Simulation summary

## gas-phase reaction WCl5(SH)⁻ → WCl4(SH)⁻ + Cl
ωB97M-V//ωB97X-D3(BJ) results
remark: not checked against measurements; far from the other functionals
0 K dissociation energy: 2.49 eV

## gas-phase dissociation MoCp2(NH2)⁺ → MoCp(NH2) + Cp⁺
ωB97M-V//ωB97X-D3(BJ) results
remark: not checked against measurements
0 K dissociation energy: 6.65 eV

## the gas-phase dissociation Si(OH)2⁺ → Si(OH)⁺ + OH
ωB97M-V//ωB97X-D3(BJ) results
remark: not checked against measurements
0 K dissociation energy: 2.72 eV

## the gas-phase dissociation BMeF⁺ → BMe⁺ + F
ωB97M-V//ωB97X-D3(BJ) results
remark: not checked against measurements
0 K dissociation energy: 7.90 eV

## gas-phase dissociation InCl2(dmae)⁺ (rearranged) → InCl2 + dmae⁺ (rearranged), dmae: 2-dimethylaminoethoxo
ωB97M-V//ωB97X-D3(BJ) results
remark: not checked against measurements
0 K dissociation energy: 0.26 eV

## gas-phase dissociation CF3COMe⁺ → CF3⁺ + CH3CO, parent molecule: 1,1,1-trifluoroacetone
ωB97M-V//ωB97X-D3(BJ) results
remark: not checked against measurements
0 K dissociation energy: 2.12 eV

## SiCl3(NCO)⁺ → NCO⁺ + SiCl3 (gas phase)
ωB97M-V//ωB97X-D3(BJ) results
remark: not checked against measurements
0 K dissociation energy: 5.63 eV

## gas-phase dissociation GaMe2(nPr)⁻ → GaMe(nPr)⁻ + CH3
ωB97M-V//ωB97X-D3(BJ) results
remark: not checked against measurements; the ion is at best metastable
0 K dissociation energy: 2.06 eV

## gas-phase dissociation In(SiMe3)Cl2⁺ → In(SiMe3)Cl⁺ (rearranged) + Cl
ωB97M-V//ωB97X-D3(BJ) results
remark: not checked against measurements
0 K dissociation energy: 0.22 eV

## gas-phase dissociation Hf(MeCp)Me(OMe)⁺ → HfMe(OMe)⁺ + MeCp
ωB97M-V//ωB97X-D3(BJ) results
remark: not checked against measurements
0 K dissociation energy: 4.94 eV

## the gas-phase dissociation SiClBr⁻ → SiCl + Br⁻
ωB97M-V//ωB97X-D3(BJ) results
remark: not checked against measurements
0 K dissociation energy: 1.73 eV

## removal of one neutral NH2 fragment from the free YH2(NH2)⁻ ion to leave YH2⁻
ωB97M-V//ωB97X-D3(BJ) results
remark: not checked against measurements
0 K dissociation energy: 4.06 eV